Relaxed structures from a DFT study of W at the Σ9 (221)[1-10] symmetric tilt grain boundary in fcc Ir

They can include metastable forms and reference structures, such as a clean host or a free molecule. Learned potentials proposed many of the starting structures, and made any amorphous part.

A bicrystal and its third vector (Ir151W), relaxed in r2SCAN:
152
Lattice="5.4376 8.1564 0.003 -5.4376 8.1564 0.003 0 0.0092 24.9618" pbc="T T T"
Ir -3.398 6.166 0.544
Ir -0.68 6.166 0.544
Ir 2.04 6.168 0.547
Ir -0.681 14.324 0.547
Ir -2.039 8.349 1.172
Ir -4.76 8.351 1.169
Ir 0.681 8.351 1.166
Ir 3.398 8.352 1.165
Ir -0.68 2.529 1.718
Ir -3.398 10.687 1.721
Ir -0.681 10.687 1.718
Ir 2.039 10.686 1.721
Ir -2.039 4.75 2.403
Ir 0.681 4.749 2.399
Ir -2.039 12.908 2.408
Ir 0.678 12.906 2.399
Ir -3.403 7.014 3.054
Ir -0.675 7.014 3.054
Ir 2.04 7.018 3.056
Ir -0.681 15.175 3.056
Ir 0.681 1.139 3.677
Ir -2.039 9.293 3.66
Ir 0.678 9.295 3.677
Ir 3.398 9.294 3.675
Ir -0.678 3.395 4.308
Ir 2.04 3.394 4.311
Ir -0.681 11.551 4.311
Ir 2.037 11.551 4.311
Ir -2.039 5.662 4.976
Ir 0.671 5.669 4.954
Ir 3.398 5.655 4.977
Ir 0.688 13.826 4.954
Ir -3.396 7.949 5.603
Ir -0.683 7.949 5.603
Ir 2.035 7.947 5.607
Ir 4.761 7.947 5.604
Ir 0.682 2.036 6.241
Ir -2.039 10.202 6.247
Ir 0.677 10.193 6.241
Ir 3.398 10.192 6.246
Ir -0.678 4.278 6.877
Ir 2.05 4.273 6.89
Ir -0.691 12.43 6.89
Ir 2.037 12.434 6.88
Ir 0.69 6.545 7.496
Ir -2.039 6.569 7.503
Ir 3.398 6.575 7.501
Ir 0.669 14.701 7.496
Ir 2.032 8.839 8.173
Ir 4.764 8.839 8.173
Ir -3.382 8.856 8.176
Ir -0.697 8.856 8.173
Ir 0.699 2.938 8.804
Ir 0.66 11.095 8.804
Ir 3.398 11.094 8.811
W -2.039 11.081 8.87
Ir -3.405 5.217 9.418
Ir -0.674 5.217 9.418
Ir 2.048 5.21 9.416
Ir -0.689 13.367 9.416
Ir -4.751 7.495 10.07
Ir -2.039 7.474 10.071
Ir 0.673 7.495 10.073
Ir 3.398 7.484 10.063
Ir -0.684 1.542 10.766
Ir -3.392 9.689 10.761
Ir -0.687 9.689 10.758
Ir 2.043 9.699 10.769
Ir -2.039 3.887 11.301
Ir 0.684 3.894 11.32
Ir -2.039 12.033 11.321
Ir 0.675 12.05 11.32
Ir -3.401 6.072 11.928
Ir -0.677 6.072 11.928
Ir 2.041 6.08 11.933
Ir -0.682 14.236 11.933
Ir 0.678 2.012 13.032
Ir -2.039 10.149 13.034
Ir 0.681 10.168 13.032
Ir 3.398 10.164 13.032
Ir -3.401 7.975 13.645
Ir -0.678 7.975 13.645
Ir 2.04 7.981 13.645
Ir 4.757 7.981 13.642
Ir -2.039 5.646 14.199
Ir 0.681 5.641 14.2
Ir 3.398 5.651 14.203
Ir 0.678 13.797 14.2
Ir -0.679 3.425 14.887
Ir 2.042 3.422 14.886
Ir -0.683 11.578 14.886
Ir 2.038 11.581 14.89
Ir 0.68 1.156 15.538
Ir -2.039 9.31 15.54
Ir 0.68 9.313 15.538
Ir 3.398 9.315 15.539
Ir -3.399 7.035 16.154
Ir -0.68 7.035 16.154
Ir 2.037 7.038 16.156
Ir -0.678 15.195 16.156
Ir -2.039 4.78 16.786
Ir 0.681 4.78 16.792
Ir -2.039 12.94 16.79
Ir 0.678 12.937 16.792
Ir -0.68 2.512 17.453
Ir -3.398 10.669 17.459
Ir -0.68 10.669 17.456
Ir 2.039 10.668 17.456
Ir -4.758 8.38 18.089
Ir -2.039 8.379 18.087
Ir 0.679 8.38 18.086
Ir 3.398 8.38 18.087
Ir -3.399 6.136 18.719
Ir -0.68 6.136 18.719
Ir 2.039 6.137 18.722
Ir -0.679 14.293 18.722
Ir -2.039 3.893 19.354
Ir 0.68 3.892 19.357
Ir -2.039 12.048 19.358
Ir 0.679 12.049 19.357
Ir -0.68 1.603 19.983
Ir -3.399 9.76 19.989
Ir -0.68 9.76 19.986
Ir 2.039 9.76 19.986
Ir -2.039 7.492 20.649
Ir 3.398 7.492 20.65
Ir -4.758 7.492 20.651
Ir 0.68 7.492 20.654
Ir -3.399 5.236 21.285
Ir -0.679 5.236 21.285
Ir 2.039 5.236 21.287
Ir -0.68 13.392 21.287
Ir 0.679 2.958 21.903
Ir -2.039 11.115 21.904
Ir 0.68 11.114 21.903
Ir 3.398 11.115 21.903
Ir -3.397 8.85 22.559
Ir -0.681 8.85 22.556
Ir 2.04 8.85 22.556
Ir 4.757 8.85 22.556
Ir -2.039 6.63 23.241
Ir 0.68 6.629 23.242
Ir 3.398 6.63 23.239
Ir 0.679 14.786 23.242
Ir -0.679 4.293 23.79
Ir 2.038 4.293 23.793
Ir -0.679 12.45 23.793
Ir 2.038 12.449 23.793
Ir 0.679 2.11 24.413
Ir -2.039 10.267 24.413
Ir 0.68 10.266 24.413
Ir 3.398 10.268 24.414

A bicrystal and its third vector (Ir75W), relaxed in r2SCAN:
76
Lattice="5.4376 0 -0.0001 2.7188 8.1564 0.0047 -0.0006 0.0145 24.9712" pbc="T T T"
Ir 4.759 6.171 0.545
Ir 7.479 6.171 0.545
Ir 0.682 0.2 1.174
Ir 3.401 0.197 1.17
Ir 2.042 2.531 1.723
Ir 4.759 2.531 1.723
Ir 3.401 4.754 2.398
Ir 6.119 4.753 2.406
Ir 4.76 7.017 3.056
Ir 7.48 7.016 3.056
Ir 0.682 1.135 3.664
Ir 3.401 1.144 3.687
Ir 2.042 3.396 4.312
Ir 4.759 3.396 4.312
Ir 3.401 5.681 4.949
Ir 6.12 5.649 4.978
Ir 4.763 7.942 5.61
Ir 7.477 7.942 5.61
Ir 0.682 2.033 6.248
Ir 3.401 2.042 6.243
Ir 2.035 4.267 6.898
Ir 4.767 4.267 6.898
Ir 6.12 6.526 7.497
Ir 3.401 6.564 7.505
Ir 2.033 0.7 8.177
Ir 4.768 0.7 8.178
Ir 3.401 2.936 8.811
W 6.119 2.921 8.87
Ir 2.041 5.206 9.421
Ir 4.76 5.206 9.421
Ir 3.4 7.504 10.093
Ir 6.119 7.472 10.054
Ir 2.034 1.535 10.762
Ir 4.766 1.536 10.762
Ir 3.401 3.903 11.342
Ir 6.12 3.88 11.32
Ir 2.04 6.085 11.938
Ir 4.76 6.085 11.938
Ir 0.679 2 13.04
Ir 3.398 2.02 13.039
Ir 4.759 7.982 13.657
Ir 7.473 7.982 13.658
Ir 3.398 5.649 14.206
Ir 6.117 5.656 14.216
Ir 2.036 3.428 14.897
Ir 4.758 3.428 14.897
Ir 0.678 1.161 15.549
Ir 3.397 1.164 15.545
Ir 4.755 7.043 16.169
Ir 7.476 7.043 16.17
Ir 3.397 4.789 16.799
Ir 6.116 4.789 16.796
Ir 2.038 2.522 17.466
Ir 4.756 2.522 17.466
Ir 0.678 0.234 18.097
Ir 3.397 0.235 18.094
Ir 4.756 6.147 18.73
Ir 7.475 6.146 18.731
Ir 3.397 3.903 19.368
Ir 6.116 3.902 19.367
Ir 2.038 1.616 19.994
Ir 4.756 1.616 19.994
Ir 3.397 7.506 20.665
Ir 6.116 7.506 20.662
Ir 2.037 5.251 21.295
Ir 4.756 5.252 21.295
Ir 3.397 2.974 21.914
Ir 6.116 2.973 21.913
Ir 2.038 0.711 22.565
Ir 4.756 0.711 22.565
Ir 3.397 6.643 23.248
Ir 6.116 6.644 23.251
Ir 2.038 4.308 23.802
Ir 4.757 4.309 23.802
Ir 3.398 2.127 24.425
Ir 6.116 2.125 24.425

A bicrystal and its third vector (Ir37W), relaxed in r2SCAN:
38
Lattice="2.7188 0 -0.0001 0 8.1564 0.0081 -0.0005 0.0249 24.9831" pbc="T T T"
Ir 2.039 6.167 0.541
Ir 0.679 0.195 1.172
Ir 2.039 2.528 1.722
Ir 0.679 4.747 2.395
Ir 2.039 7.011 3.051
Ir 0.679 1.136 3.668
Ir 2.039 3.395 4.319
Ir 0.68 5.666 4.947
Ir 2.039 7.934 5.614
Ir 0.68 2.035 6.251
Ir 2.039 4.252 6.916
Ir 0.68 6.522 7.492
Ir 2.039 0.701 8.176
W 0.68 2.922 8.874
Ir 2.039 5.206 9.416
Ir 0.68 7.493 10.077
Ir 2.039 1.515 10.776
Ir 0.68 3.895 11.338
Ir 2.039 6.098 11.942
Ir 0.678 2.034 13.052
Ir 2.037 8.006 13.662
Ir 0.678 5.681 14.221
Ir 2.038 3.455 14.905
Ir 0.678 1.185 15.554
Ir 2.037 7.069 16.181
Ir 0.678 4.814 16.806
Ir 2.038 2.546 17.473
Ir 0.678 0.26 18.106
Ir 2.037 6.171 18.739
Ir 0.678 3.927 19.376
Ir 2.037 1.64 20.003
Ir 0.678 7.53 20.674
Ir 2.037 5.277 21.304
Ir 0.678 2.998 21.922
Ir 2.037 0.737 22.576
Ir 0.678 6.669 23.259
Ir 2.038 4.333 23.809
Ir 0.678 2.151 24.435
